crystal	space group	method	result
Ba2CaB6O12	R-3c	r2SCAN	elastic constant C11 156 GPa; elastic constant C12 52.5 GPa; elastic constant C13 26.8 GPa; elastic constant C33 56.8 GPa; elastic constant C44 6.4 GPa; elastic constant C14 4.7 GPa
Y2ScRu	#62	r2SCAN	elastic constant C44 28.0 GPa; elastic constant C55 39.0 GPa; elastic constant C66 31.5 GPa